DFT results

* EuCoSiN (P4/nmm): DFT (r2SCAN) closest Si–N contact distance 1.74 Å, closest Co–Si contact distance 2.23 Å, closest Eu–N contact distance 2.43 Å
* Ni₄Pt₅ (I4/mmm): DFT (r2SCAN) closest Ni–Ni contact distance 2.48 Å, closest Pt–Pt contact distance 2.62 Å
* C₁₃H₁₂O₂S₂ (P2₁): r2SCAN+rVV10 closest C–H contact distance 1.08 Å, closest C–O contact distance 1.23 Å, closest C–C contact distance 1.39 Å, closest C–S contact distance 1.74 Å
* CaCuP (I4₁md): DFT (r2SCAN) closest Cu–P contact distance 2.30 Å, closest Ca–P contact distance 3.04 Å
* BaPd₄B (P6/mmm): DFT (r2SCAN) closest Pd–B contact distance 2.19 Å, closest Pd–Pd contact distance 2.82 Å, closest Ba–Pd contact distance 3.18 Å
* Ti2RuSi2 (P4/mbm): DFT (r2SCAN) closest Si–Si contact distance 2.38 Å, closest Ru–Si contact distance 2.39 Å, closest Ti–Si contact distance 2.56 Å
* TiCo₆Sn₆ (P6/mmm): DFT (r2SCAN) closest Co–Sn contact distance 2.61 Å, closest Ti–Sn contact distance 2.80 Å
* C₁₈H₁₆Cl₂N₄O₂S₂ (P-1): r2SCAN+rVV10 closest H–N contact distance 1.02 Å, closest C–H contact distance 1.08 Å, closest C–O contact distance 1.23 Å, closest C–N contact distance 1.33 Å, closest C–C contact distance 1.38 Å, closest C–S contact distance 1.68 Å
* Ta₃W₂Mo₄ (P-3m1): DFT (r2SCAN) closest Ta–Mo contact distance 2.73 Å, closest W–Mo contact distance 2.74 Å
* SrAgPuCl₆ (P-31c): r2SCAN+U closest Pu–Cl contact distance 2.74 Å, closest Ag–Cl contact distance 2.81 Å, closest Sr–Cl contact distance 2.89 Å
* V6CP2 (C2/m): DFT (r2SCAN) closest V–C contact distance 2.03 Å, closest V–P contact distance 2.34 Å
* La₄IrSn₈ (Pmm2): DFT (r2SCAN) closest Ir–Sn contact distance 2.59 Å, closest Sn–Sn contact distance 2.91 Å, closest La–Sn contact distance 3.30 Å
* Na₂Li₂RhO₄ (C2/m): DFT (r2SCAN) closest Li–O contact distance 1.89 Å, closest Rh–O contact distance 2.02 Å, closest Na–O contact distance 2.31 Å
* KYCdBr₆ (P-31c): r2SCAN+rVV10 closest Cd–Br contact distance 2.78 Å, closest Y–Br contact distance 2.80 Å, closest K–Br contact distance 3.23 Å
* Zr₂Co₃Ir (R-3m): DFT (r2SCAN) closest Co–Co contact distance 2.41 Å, closest Co–Ir contact distance 2.61 Å, closest Zr–Co contact distance 2.85 Å
* NaCrVCl₆ (P-31c): r2SCAN+U closest Cr–Cl contact distance 2.37 Å, closest V–Cl contact distance 2.48 Å, closest Na–Cl contact distance 2.82 Å